With DFT-r2SCAN, we obtain for the triclinic Mg₂MnWO₆(011) surface [P1̄] (on: cation) an adsorption energy of CO on a metal or metalloid ion of -0.56 eV.
With r²SCAN+U with 3 eV on V, we obtain for the orthorhombic Ti₂VO₄(010) surface [Fdd2] (on: cation, u: V 3) an adsorption energy of CO on a metal or metalloid ion of -1.08 eV, an adsorption energy of H2O on a metal or metalloid ion of -1.17 eV and an adsorption energy of CO on a metal or metalloid ion less that of H2O of 0.09 eV.
With r²SCAN+U, we obtain for the monoclinic Gd₂W₄O₁₅(100) surface [P2₁/c] (on: cation) an adsorption energy of CO on a metal or metalloid ion of -0.43 eV, an adsorption energy of H2O on a metal or metalloid ion of -1.02 eV and an adsorption energy of CO on a metal or metalloid ion less that of H2O of 0.59 eV.
With DFT-r2SCAN, we obtain for the (101) surface of KNaGa2O4 [I-4] an adsorption energy of CO on a metal or metalloid ion of -0.50 eV.
With r²SCAN+U, we obtain for the (100) surface of Ba3Fe10SnO20 [C2/m] an adsorption energy of CO on a metal or metalloid ion of -0.29 eV.
Calculations on the monoclinic SrBiO₃(111) surface with DFT-r2SCAN yield an adsorption energy of CO on a metal or metalloid ion of -0.22 eV.
Calculations on the tetragonal AgZn₂GaO₄(101) surface [I4̄2m] with DFT-r2SCAN yield an adsorption energy of CO on a metal or metalloid ion of -1.02 eV.
With r²SCAN+U, we obtain for the rhombohedral Ca₄CoO₆(112̄0) surface [R3̄c] an adsorption energy of CO on a metal or metalloid ion of -0.40 eV.
Calculations on the (001) surface of V3O5 [P2/c] with r²SCAN+U yield an adsorption energy of CO on a metal or metalloid ion of -0.75 eV.
Calculations on the (100) surface of TiV2O4 [Fd-3m] (on: cation) with r²SCAN+U yield an adsorption energy of CO on a metal or metalloid ion of -1.31 eV.
With r²SCAN+U, we obtain for the triclinic Fe₁₃O₁₅(102) surface [P1̄] an adsorption energy of CO on a metal or metalloid ion of -0.57 eV.
With r²SCAN+U, we obtain for the orthorhombic YVO₃(100) surface [Pnma] (on: cation) an adsorption energy of CO on a metal or metalloid ion of -0.81 eV.